| compound | space group | case | method | remark | result |
|---|---|---|---|---|---|
| ZnGaIO6(110) | P42nm | against: GaN | band alignment in DD-RSH-CAM (as a correction to r2SCAN+rVV10) | - | DD-RSH-CAM E_c − E_c(GaN) -3.70 eV; DD-RSH-CAM E_v(GaN) − E_v 4.00 eV; lowest charge-injection barrier Φ_min from GaN at the DD-RSH-CAM level -3.70 eV |
| Ac2GaN3(010) | C2/c | against: GaN | band alignment in DD-RSH-CAM (as a correction to r2SCAN+rVV10) | about 1.3 eV less on a face of like energy | DD-RSH-CAM E_c − E_c(GaN) 3.26 eV |